| crystal | case | functional | remark | result |
|---|---|---|---|---|
| V_O defect in the interface region of a-HfO2 on a-InGa3Zn2O8 | 1.0 Å into the amorphous HfO2 from interface 1 | HISS | one site in one model; one charge is only metastable; the same calculation in HSE06 missed its lab check | ε(+1/0) − E_VBM, a-InGa3Zn2O8 4.61 eV |
| V_O defect in the interface region of a-Al2O3 on a-InGa3Zn2O8 | 4.0 Å into the amorphous InGa3Zn2O8 from interface 1, at a site bonded to 2 Ga + 1 In | TASK | one site in one model; a metastable level in HSE06; the glass itself may hold the carrier; a nearby site is lower; a lower state of another sort isn't counted; not converged with the cell's size; a lower structure may be missing; the same calculation in HSE06 missed its lab check | ε(+2/+1) − E_VBM, a-InGa3Zn2O8 1.93 eV |